Formula & Case & Theory & Remark & Result \\
\hline
Sn at the Cu(111)/TiN(111) coincidence interface with N-terminated TiN & one solute atom per 0.66 nm², matched at 4:3 surface cells, rotated by 30°, TiN strained by -2.4% and -2.4% & RPBE & the same calculation in r2SCAN missed its lab check; an idealized interface, with no sites tried inside the TiN & Rice-Wang change in work of separation per solute atom, solute on the Cu fracture surface (negative if embrittling) -1.20 eV \\
Cu occupying a Si site at the coincidence-site-lattice Σ5 (310)[001] symmetric tilt boundary in fluorite NiSi$_2$ & one solute atom per 0.92 nm² & r²SCAN & not checked against measurements; the fracture surfaces are metastable; the cut leaves faces that lie above the crystal's plain ones & Rice-Wang strengthening energy per solute atom (positive = strengthening, negative = embrittling), solute in its most stable site on either fracture surface -0.24 eV; ΔW$_{sep}$ (solute at its lowest-energy fracture-surface site) -0.04 J/m2; segregation energy at the free surface for the solute in its preferred site on either fracture surface, zero at a substitutional site in bulk NiSi$_2$ (negative = segregates) 0.17 eV \\
Al substitutional for Si at the C11b MoSi$_2$ (211) twin boundary & one solute atom per 0.85 nm² & r²SCAN & not checked against measurements & Rice-Wang change in work of separation per solute atom, solute left in its as-cleaved position (negative if embrittling) 0.70 eV; Δ(2γ_int), solute left at its as-cleaved site 0.13 J/m2; solute segregation energy to the free surface of MoSi$_2$, substitutional bulk reference, no migration to another surface site after cleavage (negative favours segregation) 0.03 eV \\
Th impurity at the coincidence interface of (111)-oriented Ir and (0001)-oriented Ti & one solute atom per 1.02 nm², matched at 16:13 surface cells, rotated by 13.9°, Ti strained by 2.7% and 2.7% & GGA-PBEsol & the same calculation in r2SCAN missed its lab check; an idealized interface, with no sites tried inside the Ti; the interface's composition is only metastable; a lower structure may exist; the conductor would break within itself first & Rice-Wang change in work of separation per solute atom, solute on the Ir fracture surface (negative if embrittling) -3.35 eV \\
O at the Σ5 (001) twist grain boundary in fcc Cu & one solute atom per 0.64 nm² & GGA-PBEsol & only its sign in r2SCAN was checked against measurements & Rice-Wang strengthening energy per solute atom (positive = strengthening, negative = embrittling), solute in its most stable site on either fracture surface -1.59 eV \\
interstitial H at the metastable form of the coincidence interface of Al3Sc(111) with N-terminated wurtzite AlN(000-1) & one solute atom per 1.16 nm², matched at 4:13 surface cells, rotated by 13.9°, AlN strained by 3.2% and 3.2% & RPBE & the same calculation in r2SCAN missed its lab check; an idealized interface, with no sites tried inside the AlN; the clean interface may be only metastable; the conductor would break within itself first; the fracture surfaces are metastable & ΔW$_{sep}$ per solute atom (Rice-Wang), solute on the Al$_3$Sc fracture surface, negative for embrittlement -0.53 eV \\
Zn at the coincidence interface of Mo(001) with TiN(001) & one solute atom per 0.79 nm², matched at 8:9 surface cells, rotated by 45°, TiN strained by -0.7% and -0.7% & r²SCAN & this method missed its lab check; an idealized interface, with no sites tried inside the TiN & Rice-Wang change in work of separation per solute atom, solute on the Mo fracture surface (negative if embrittling) 0.09 eV; W$_{sep}$(segregated) − W$_{sep}$(clean), solute on the Mo free surface 0.02 J/m2 \\
C at the coincidence interface of Cu(111) with N-terminated WC-type TaN(0001) & one solute atom per 0.66 nm², matched at 4:3 surface cells, rotated by 30°, TaN strained by -0.6% and -0.6% & RPBE & the same calculation in r2SCAN missed its lab check; an idealized interface, with no sites tried inside the TaN; the fracture surfaces are metastable & Rice-Wang change in work of separation per solute atom, solute on the Cu fracture surface (negative if embrittling) 0.13 eV \\
Si at the symmetric [1$\bar{1}$00] tilt grain boundary with (11$\bar{2}$4) boundary plane in hcp Ru & one solute atom per 0.65 nm² & RPBE & only its sign in r2SCAN was checked against measurements & Rice-Wang change in work of separation per solute atom, solute left in its as-cleaved position (negative if embrittling) -0.66 eV \\
substitutional C on Si sites at the (111) twin boundary of MnP-type NiSi & one solute atom per 1.14 nm² & GGA-PBEsol & not checked against measurements; the cut leaves faces that lie above the crystal's plain ones & Rice-Wang change in work of separation per solute atom, solute left in its as-cleaved position (negative if embrittling) 0.13 eV \\
Co substituted for Al at the (211) twin boundary of θ-phase CuAl$_2$ & one solute atom per 0.74 nm² & GGA-PBEsol & not checked against measurements & Rice-Wang change in work of separation per solute atom, solute left in its as-cleaved position (negative if embrittling) 2.81 eV \\
O segregated at the Σ5 (310)[001] symmetric tilt grain boundary in fcc Al & one solute atom per 1.01 nm² & r²SCAN & only its sign was checked against measurements & Rice-Wang strengthening energy per solute atom (positive = strengthening, negative = embrittling), solute in its most stable site on either fracture surface -0.32 eV; ΔW$_{sep}$ (solute at its lowest-energy fracture-surface site) -0.05 J/m2 \\
interstitial C at the coincidence interface of Pnma NiSi(010) with Ta-terminated WC-type TaN(0001) & one solute atom per 1.42 nm², matched at 5:19 surface cells, rotated by 7.4°, TaN strained by 3.5% and -3% & r²SCAN & this method missed its lab check; an idealized interface, with no sites tried inside the TaN; the host has moments that may be an artifact; the conductor would break within itself first & ΔW$_{sep}$ per solute atom (Rice-Wang), solute on the NiSi fracture surface, negative for embrittlement 0.04 eV; W$_{sep}$(segregated) − W$_{sep}$(clean) per unit area, solute on the NiSi fracture surface 0.00 J/m2 \\
interstitial F at the coincidence interface of Pnma NiSi(010) with two sheets of graphene & one solute atom per 1.13 nm², matched at 4:21 surface cells, rotated by 12.6°, graphene strained by 2.4% and 1% & RPBE+D4 & the same calculation in r2SCAN missed its lab check; an idealized interface, with no sites tried inside the graphene & ΔW$_{sep}$ per solute atom (Rice-Wang), solute on the NiSi fracture surface, negative for embrittlement -0.38 eV \\
Co substituting for Ni at the Σ3 (112)[1-10] symmetric tilt grain boundary in CsCl-type NiAl & one solute atom per 0.80 nm² & RPBE & not checked against measurements & Rice-Wang strengthening energy per solute atom (positive = strengthening, negative = embrittling), solute in its most stable site on either fracture surface 0.00 eV \\
Co at the coincidence interface of Ir(111) with N-terminated TiN(111) & one solute atom per 1.02 nm², matched at 16:13 surface cells, rotated by 13.9°, TiN strained by 0.8% and 0.8% & r²SCAN & this method missed its lab check; an idealized interface, with no sites tried inside the TiN & Rice-Wang change in work of separation per solute atom, solute on the Ir fracture surface (negative if embrittling) -0.90 eV; W$_{sep}$(segregated) − W$_{sep}$(clean), solute on the Ir free surface -0.14 J/m2 \\